Crystal	Case	Theory	Magnetisation integrated within the CuCl group's atomic spheres at t = 15.45 fs [Bohr magnetons]	Magnetisation integrated within the CuCl group's atomic spheres at t = 31.66 fs [Bohr magnetons]	Magnetisation integrated within the CuCl group's atomic spheres at t = 48.14 fs [Bohr magnetons]	Magnetisation integrated within the CuCl group's atomic spheres at t = 68.43 fs [Bohr magnetons]	Magnetisation integrated within the CuCl group's atomic spheres at t = 85.9 fs [Bohr magnetons]	Magnetisation integrated within the CuCl group's atomic spheres at t = 107.22 fs [Bohr magnetons]
Cl-modified Cu(100) (7.9 Cl nm⁻² added to the bare surface)	recoil ejection of CuCl from the surface, 6.533 eV outward recoil normal to the surface applied to all of CuCl including shared ligands, one trajectory, 8 Cu-Cu, 1 Cu-Cl, 3 Cl-Cu bonds to the surface, Cu 1.66 Å below the highest atom, A = 1.01 nm², T = 0 K	r²SCAN molecular dynamics	0.00	0.00	0.00	0.00	0.00	0.00